Formula & Space group & Case & Theory & Remark & Result & experimental value \\
\hline
BGaNP & P3m1 & - & PBEsol on HSE06 bands with spin–orbit coupling & - & isotropically averaged electron mobility μ$_{e}$ at 300 K 1074 cm²/(V s); basal-plane component of the electron mobility tensor at 300 K 926.4 cm²/(V s); c-axis electron mobility μ$_{n}$ (300 K) 1370 cm²/(V s); orientation-averaged mobility of holes at 300 K 211.3 cm²/(V s); basal-plane hole mobility at 300 K 277.1 cm²/(V s); μ$_{h}$,c (300 K) 79.84 cm²/(V s) & - \\
AlAs$_{2}$B & P-4m2 & -0.8% uniaxial deformation along [001] & PBEsol on HSE06 bands with spin–orbit coupling & - & isotropically averaged electron mobility μ$_{e}$ at 300 K 293.4 cm²/(V s); electron mobility along the stress direction at 300 K 138.4 cm²/(V s); mean transverse electron mobility (⊥ to the loading axis, 300 K) 370.9 cm²/(V s); orientation-averaged mobility of holes at 300 K 919.6 cm²/(V s); μ$_{p}$ (⊥ stress, avg., 300 K) 972.1 cm²/(V s) & - \\
AlN$_{4}$Sc$_{3}$ & C2/m & biaxial ε$_{∥}$ = -0.75%, (001) plane & PBEsol on HSE06 bands with spin–orbit coupling & - & isotropically averaged electron mobility μ$_{e}$ at 300 K 552.7 cm²/(V s); average electron mobility μ$_{e}$ parallel to the strain plane at 300 K 678.5 cm²/(V s); out-of-plane component of the electron mobility μ$_{n}$ under in-plane strain (300 K) 301.1 cm²/(V s); orientation-averaged mobility of holes at 300 K 280.5 cm²/(V s); μ$_{h}$ (strain-plane average, 300 K) 295.9 cm²/(V s); component of the hole mobility tensor normal to the strained plane at 300 K 249.6 cm²/(V s) & - \\
CsKP$_{2}$Zn$_{2}$ & P-3m1 & - & PBEsol on HSE06 bands with spin–orbit coupling & - & isotropically averaged electron mobility μ$_{e}$ at 300 K 84.19 cm²/(V s); basal-plane component of the electron mobility tensor at 300 K 101.6 cm²/(V s); c-axis electron mobility μ$_{n}$ (300 K) 49.37 cm²/(V s); orientation-averaged mobility of holes at 300 K 48.64 cm²/(V s); basal-plane hole mobility at 300 K 71.14 cm²/(V s); μ$_{h}$,c (300 K) 3.651 cm²/(V s) & - \\
zinc metagermanate & Amm2 & +3% uniaxial deformation along [010] & PBEsol on HSE06 bands with spin–orbit coupling & - & isotropically averaged electron mobility μ$_{e}$ at 300 K 137.2 cm²/(V s); electron mobility along the stress direction at 300 K 132.4 cm²/(V s); mean transverse electron mobility (⊥ to the loading axis, 300 K) 139.5 cm²/(V s) & - \\
half-Heusler HfPdSn & F-43m & under 0.5 GPa & PBEsol on HSE06 bands with spin–orbit coupling & - & isotropically averaged electron mobility μ$_{e}$ at 300 K 230.2 cm²/(V s); orientation-averaged mobility of holes at 300 K 116.1 cm²/(V s) & - \\
CsLiMgTe2 & I-4m2 & - & PBEsol on HSE06 bands with spin–orbit coupling & - & isotropically averaged electron mobility μ$_{e}$ at 300 K 75.08 cm²/(V s); basal-plane component of the electron mobility tensor at 300 K 81.26 cm²/(V s); c-axis electron mobility μ$_{n}$ (300 K) 62.73 cm²/(V s) & - \\
ZrGeO4 & Cmmm & - & PBEsol on HSE06 bands with spin–orbit coupling & - & isotropically averaged electron mobility μ$_{e}$ at 300 K 197.5 cm²/(V s) & - \\
chalcopyrite zinc germanium diphosphide & I-42d & - & PBEsol on HSE06 bands with spin–orbit coupling & - & isotropically averaged electron mobility μ$_{e}$ at 300 K 383.7 cm²/(V s); basal-plane component of the electron mobility tensor at 300 K 330.3 cm²/(V s); c-axis electron mobility μ$_{n}$ (300 K) 490.5 cm²/(V s); average electron mobility μ$_{e}$ parallel to the strain plane at 300 K 330.3 cm²/(V s); out-of-plane component of the electron mobility μ$_{n}$ under in-plane strain (300 K) 490.5 cm²/(V s); orientation-averaged mobility of holes at 300 K 449.3 cm²/(V s) & hole mobility = 20 cm²/(V s) (chalcopyrite) \\
AgNaS & F-43m & - & PBEsol on HSE06 bands with spin–orbit coupling & - & isotropically averaged electron mobility μ$_{e}$ at 300 K 169.2 cm²/(V s) & - \\
Mg$_{3}$O$_{4}$Zn & P-6m2 & - & PBEsol on HSE06 bands with spin–orbit coupling & - & isotropically averaged electron mobility μ$_{e}$ at 300 K 218.9 cm²/(V s); basal-plane component of the electron mobility tensor at 300 K 231.9 cm²/(V s); c-axis electron mobility μ$_{n}$ (300 K) 193.0 cm²/(V s); average electron mobility μ$_{e}$ parallel to the strain plane at 300 K 231.9 cm²/(V s); out-of-plane component of the electron mobility μ$_{n}$ under in-plane strain (300 K) 193.0 cm²/(V s) & - \\
MgSnN2 & I-42d & +2% uniaxial strain along [100] & PBEsol on HSE06 bands with spin–orbit coupling & - & isotropically averaged electron mobility μ$_{e}$ at 300 K 1039 cm²/(V s); electron mobility along the stress direction at 300 K 1037 cm²/(V s); mean transverse electron mobility (⊥ to the loading axis, 300 K) 1040 cm²/(V s) & - \\
InAlN2 & P3m1 & -0.5% biaxial strain in the (11-20) plane & PBEsol on HSE06 bands with spin–orbit coupling & - & isotropically averaged electron mobility μ$_{e}$ at 300 K 958.0 cm²/(V s); average electron mobility μ$_{e}$ parallel to the strain plane at 300 K 955.2 cm²/(V s); out-of-plane component of the electron mobility μ$_{n}$ under in-plane strain (300 K) 963.6 cm²/(V s); orientation-averaged mobility of holes at 300 K 43.60 cm²/(V s); μ$_{h}$ (strain-plane average, 300 K) 45.33 cm²/(V s); component of the hole mobility tensor normal to the strained plane at 300 K 40.15 cm²/(V s) & - \\
B$_{3}$InN$_{4}$ & Cm & biaxial ε$_{∥}$ = -0.5%, (001) plane & PBEsol on HSE06 bands with spin–orbit coupling & - & isotropically averaged electron mobility μ$_{e}$ at 300 K 105.9 cm²/(V s); average electron mobility μ$_{e}$ parallel to the strain plane at 300 K 80.60 cm²/(V s); out-of-plane component of the electron mobility μ$_{n}$ under in-plane strain (300 K) 156.5 cm²/(V s); orientation-averaged mobility of holes at 300 K 12.55 cm²/(V s); μ$_{h}$ (strain-plane average, 300 K) 17.56 cm²/(V s); component of the hole mobility tensor normal to the strained plane at 300 K 2.522 cm²/(V s) & - \\
BaPb$_{2}$S$_{3}$ & P-3m1 & - & PBEsol on HSE06 bands with spin–orbit coupling & - & isotropically averaged electron mobility μ$_{e}$ at 300 K 102.4 cm²/(V s); basal-plane component of the electron mobility tensor at 300 K 123.7 cm²/(V s); c-axis electron mobility μ$_{n}$ (300 K) 59.95 cm²/(V s); orientation-averaged mobility of holes at 300 K 45.61 cm²/(V s); basal-plane hole mobility at 300 K 46.65 cm²/(V s); μ$_{h}$,c (300 K) 43.54 cm²/(V s) & - \\
AgLiSe & F-43m & - & PBEsol on HSE06 bands with spin–orbit coupling & - & isotropically averaged electron mobility μ$_{e}$ at 300 K 445.0 cm²/(V s); orientation-averaged mobility of holes at 300 K 46.81 cm²/(V s) & - \\
AlInSb$_{2}$ & P3m1 & - & PBEsol on HSE06 bands with spin–orbit coupling & - & isotropically averaged electron mobility μ$_{e}$ at 300 K 2845 cm²/(V s); basal-plane component of the electron mobility tensor at 300 K 3778 cm²/(V s); c-axis electron mobility μ$_{n}$ (300 K) 978.8 cm²/(V s); average electron mobility μ$_{e}$ parallel to the strain plane at 300 K 2379 cm²/(V s); out-of-plane component of the electron mobility μ$_{n}$ under in-plane strain (300 K) 3778 cm²/(V s); orientation-averaged mobility of holes at 300 K 1229 cm²/(V s) & In0.5Al0.5Sb (alloy, F-43m): hole mobility = 80 cm²/(V s) (298 K, p-type) \\
In$_{2}$N$_{4}$ScY & Pmm2 & -3% uniaxial deformation along [001] & PBEsol on HSE06 bands with spin–orbit coupling & - & isotropically averaged electron mobility μ$_{e}$ at 300 K 453.5 cm²/(V s); electron mobility along the stress direction at 300 K 588.3 cm²/(V s); mean transverse electron mobility (⊥ to the loading axis, 300 K) 386.1 cm²/(V s); orientation-averaged mobility of holes at 300 K 79.91 cm²/(V s); hole mobility along the stress direction at 300 K 130.0 cm²/(V s); μ$_{p}$ (⊥ stress, avg., 300 K) 54.87 cm²/(V s) & - \\
zinc blende aluminium arsenide & F-43m & biaxial ε$_{∥}$ = -1%, (111) plane & PBEsol on HSE06 bands with spin–orbit coupling & - & isotropically averaged electron mobility μ$_{e}$ at 300 K 493.2 cm²/(V s); average electron mobility μ$_{e}$ parallel to the strain plane at 300 K 467.9 cm²/(V s); out-of-plane component of the electron mobility μ$_{n}$ under in-plane strain (300 K) 543.7 cm²/(V s); orientation-averaged mobility of holes at 300 K 282.3 cm²/(V s); μ$_{h}$ (strain-plane average, 300 K) 369.9 cm²/(V s); component of the hole mobility tensor normal to the strained plane at 300 K 107.1 cm²/(V s) & unstrained AlAs (F-43m): hole mobility = 105 cm²/(V s) (300 K); unstrained AlAs (cubic, F-43m): electron mobility = 180 cm²/(V s) (300 K) \\
rock salt cadmium monosulfide & Fm-3m & biaxial ε$_{∥}$ = +1%, (111) plane & PBEsol on HSE06 bands with spin–orbit coupling & doubtful & isotropically averaged electron mobility μ$_{e}$ at 300 K 187.7 cm²/(V s); average electron mobility μ$_{e}$ parallel to the strain plane at 300 K 189.3 cm²/(V s); out-of-plane component of the electron mobility μ$_{n}$ under in-plane strain (300 K) 184.5 cm²/(V s); orientation-averaged mobility of holes at 300 K 25.38 cm²/(V s); μ$_{h}$ (strain-plane average, 300 K) 21.40 cm²/(V s); component of the hole mobility tensor normal to the strained plane at 300 K 33.34 cm²/(V s) & unstrained CdS (P63mc): electron mobility = 0.034 m²/(V s) (300 K, pure); unstrained CdS (hexagonal, P63mc): hole mobility = 50 cm²/(V s) (300 K, highest reported) \\
O$_{2}$Sc$_{2}$Se & P-3m1 & -2% uniaxial deformation along [0001] & PBEsol on HSE06 bands with spin–orbit coupling & - & isotropically averaged electron mobility μ$_{e}$ at 300 K 59.09 cm²/(V s); electron mobility along the stress direction at 300 K 49.04 cm²/(V s); mean transverse electron mobility (⊥ to the loading axis, 300 K) 64.12 cm²/(V s); orientation-averaged mobility of holes at 300 K 65.26 cm²/(V s); hole mobility along the stress direction at 300 K 13.26 cm²/(V s); μ$_{p}$ (⊥ stress, avg., 300 K) 91.25 cm²/(V s) & - \\
AuInS$_{2}$ & R-3m & -1% uniaxial deformation along [0001] & PBEsol on HSE06 bands with spin–orbit coupling & - & isotropically averaged electron mobility μ$_{e}$ at 300 K 277.8 cm²/(V s); electron mobility along the stress direction at 300 K 412.3 cm²/(V s); mean transverse electron mobility (⊥ to the loading axis, 300 K) 210.5 cm²/(V s); orientation-averaged mobility of holes at 300 K 31.19 cm²/(V s); hole mobility along the stress direction at 300 K 50.73 cm²/(V s); μ$_{p}$ (⊥ stress, avg., 300 K) 21.42 cm²/(V s) & - \\
GeSiO4 & Cmmm & - & PBEsol on HSE06 bands with spin–orbit coupling & - & isotropically averaged electron mobility μ$_{e}$ at 300 K 349.1 cm²/(V s); average electron mobility μ$_{e}$ parallel to the strain plane at 300 K 372.0 cm²/(V s); out-of-plane component of the electron mobility μ$_{n}$ under in-plane strain (300 K) 303.4 cm²/(V s) & - \\
BeCdSe2 & P-4m2 & +0.5% biaxial strain in the (001) plane & PBEsol on HSE06 bands with spin–orbit coupling & - & isotropically averaged electron mobility μ$_{e}$ at 300 K 477.0 cm²/(V s); average electron mobility μ$_{e}$ parallel to the strain plane at 300 K 481.0 cm²/(V s); out-of-plane component of the electron mobility μ$_{n}$ under in-plane strain (300 K) 469.1 cm²/(V s); orientation-averaged mobility of holes at 300 K 105.8 cm²/(V s); μ$_{h}$ (strain-plane average, 300 K) 116.7 cm²/(V s); component of the hole mobility tensor normal to the strained plane at 300 K 83.94 cm²/(V s) & - \\
2H-aluminium nitride & - & - & PBEsol on HSE06 bands with spin–orbit coupling & - & isotropically averaged electron mobility μ$_{e}$ at 300 K 844.0 cm²/(V s); basal-plane component of the electron mobility tensor at 300 K 973.0 cm²/(V s); c-axis electron mobility μ$_{n}$ (300 K) 585.8 cm²/(V s); electron mobility along the stress direction at 300 K 585.8 cm²/(V s); mean transverse electron mobility (⊥ to the loading axis, 300 K) 973.0 cm²/(V s); orientation-averaged mobility of holes at 300 K 72.93 cm²/(V s) & electron mobility = 426 cm²/(V s), hole mobility = 14 cm²/(V s) (298 K) \\
Sn$_{2}$SrTe$_{3}$ & P-3m1 & - & PBEsol on HSE06 bands with spin–orbit coupling & - & isotropically averaged electron mobility μ$_{e}$ at 300 K 210.6 cm²/(V s); basal-plane component of the electron mobility tensor at 300 K 272.6 cm²/(V s); c-axis electron mobility μ$_{n}$ (300 K) 86.66 cm²/(V s); orientation-averaged mobility of holes at 300 K 228.4 cm²/(V s); basal-plane hole mobility at 300 K 278.1 cm²/(V s); μ$_{h}$,c (300 K) 129.0 cm²/(V s) & - \\
O$_{4}$SnZr & Cmmm & - & PBEsol on HSE06 bands with spin–orbit coupling & - & isotropically averaged electron mobility μ$_{e}$ at 300 K 179.6 cm²/(V s) & - \\
zinc blende boron monophosphide & - & biaxial ε$_{∥}$ = -2.4%, (111) plane & PBEsol on HSE06 bands with spin–orbit coupling & - & isotropically averaged electron mobility μ$_{e}$ at 300 K 745.0 cm²/(V s); average electron mobility μ$_{e}$ parallel to the strain plane at 300 K 613.8 cm²/(V s); out-of-plane component of the electron mobility μ$_{n}$ under in-plane strain (300 K) 1007 cm²/(V s); orientation-averaged mobility of holes at 300 K 1747 cm²/(V s); μ$_{h}$ (strain-plane average, 300 K) 2210 cm²/(V s); component of the hole mobility tensor normal to the strained plane at 300 K 821.0 cm²/(V s) & unstrained BP (F-43m): electron mobility = 120 cm²/(V s) (300 K, drift mobility, purest material), hole mobility = 500 cm²/(V s) (300 K, drift mobility, purest material) \\
AlB$_{2}$InN$_{4}$ & Pm & - & PBEsol on HSE06 bands with spin–orbit coupling & - & isotropically averaged electron mobility μ$_{e}$ at 300 K 131.9 cm²/(V s); electron mobility along the stress direction at 300 K 168.7 cm²/(V s); mean transverse electron mobility (⊥ to the loading axis, 300 K) 113.5 cm²/(V s) & - \\
3R-molybdenum(IV) selenide & - & -0.75% uniaxial deformation along [11-20] & PBEsol on HSE06 bands with spin–orbit coupling & - & isotropically averaged electron mobility μ$_{e}$ at 300 K 179.4 cm²/(V s); electron mobility along the stress direction at 300 K 164.6 cm²/(V s); mean transverse electron mobility (⊥ to the loading axis, 300 K) 186.9 cm²/(V s); orientation-averaged mobility of holes at 300 K 176.4 cm²/(V s); hole mobility along the stress direction at 300 K 198.0 cm²/(V s) & MoSe2 (P63/mmc): electron mobility = 15 cm²/(V s) (298 K, n-type) \\
SrAl2C2 & P-3m1 & - & PBEsol on HSE06 bands with spin–orbit coupling & - & isotropically averaged electron mobility μ$_{e}$ at 300 K 182.5 cm²/(V s); basal-plane component of the electron mobility tensor at 300 K 226.1 cm²/(V s); c-axis electron mobility μ$_{n}$ (300 K) 95.44 cm²/(V s); average electron mobility μ$_{e}$ parallel to the strain plane at 300 K 226.1 cm²/(V s); out-of-plane component of the electron mobility μ$_{n}$ under in-plane strain (300 K) 95.44 cm²/(V s); orientation-averaged mobility of holes at 300 K 58.38 cm²/(V s) & - \\
2H-tungsten(IV) selenide & - & biaxial ε$_{∥}$ = +2.25%, (0001) plane & PBEsol on HSE06 bands with spin–orbit coupling & - & isotropically averaged electron mobility μ$_{e}$ at 300 K 317.9 cm²/(V s); average electron mobility μ$_{e}$ parallel to the strain plane at 300 K 476.6 cm²/(V s); out-of-plane component of the electron mobility μ$_{n}$ under in-plane strain (300 K) 0.451 cm²/(V s); orientation-averaged mobility of holes at 300 K 679.3 cm²/(V s); μ$_{h}$ (strain-plane average, 300 K) 820.8 cm²/(V s); component of the hole mobility tensor normal to the strained plane at 300 K 396.1 cm²/(V s) & WSe2 (P63/mmc): hole mobility = 200 cm²/(V s) (single crystal, 1e+17 carriers per cm³, p-type, as-grown); unstrained WSe2 (P63/mmc): electron mobility = 100 cm²/(V s) \\